Simulation summary

hybrid DFT (HSE06) predicts that tetragonal TiTaNiGe₅ (titanium tantalum nickel germanide) (space group P4/mmm, tetragonal) has a density of states within about 0.2 eV of the Fermi level of 0.407 states/eV per atom. hybrid DFT (HSE06) predicts that tetragonal LaGaO (lanthanum gallium oxide) (space group P4/nmm, tetragonal) has a volume of 22.2 Å³ per atom.